Simulation summary

## I-terminated Si(100)-(2×1) (one I per dimer atom), etch step (*Si)2(*SiI)SiI + HI(g) → (*Si)(*SiI)SiI2 + *SiH (HI breaking the Si-Si back bond), 1.18 nm² surface cell
r2SCAN+rVV10 results
remark: includes the strain of a crowded layer
Si-I distance at the transition state (a bond that the reaction forms): 2.87 Å
Si-H distance at the transition state (a bond that the reaction forms): 1.69 Å
scissile I–H bond length in the transition structure: 2.27 Å
scissile Si–Si bond length in the transition-state geometry: 2.59 Å
lower bound for the imaginary wavenumber at the transition state: 290 cm⁻¹